Compound & Symmetry & System & Functional & Remark & Result & experiment \\
\hline
orthorhombic Mn2SrSiGe & Cmcm, No. 63 & - & HSE06 & - & density of states within about 0.4 eV of the Fermi energy 0.298 states/eV per atom; spin polarization near the Fermi level -23.50 %; largest atomic spin magnetic moment 4.297 μ_B; ΔH_mix relative to SrMn2Ge2 (I4/mmm) and SrMn2Si2 (I4/mmm) 1.353 meV atom⁻¹ & - \\
cotunnite-type MnF2 (0 1 0) surface & Pnma, No. 62 & slab thickness = 10.5 Å & HSEsol & not the ground state; doubtful: the cells may differ in a second way, such as a distortion that only some of them made, so their differences needn't come from the stated change & computed band gap 3.99 eV & bulk MnF2 (rutile, P42/mnm): band gap = 9.0 eV \\
hexagonal RhIrMg4Ge2 (11-20) surface & P-6m2, No. 187 & slab thickness = 4.3 Å & HSE06 & doubtful: it includes the strain energy of another functional's geometry & γ_surf 1.25 J/m2 & - \\
rhombohedral SnSi7C8 & R3m, No. 160 & - & r2SCAN & - & enthalpy of formation -0.14 eV atom⁻¹ & - \\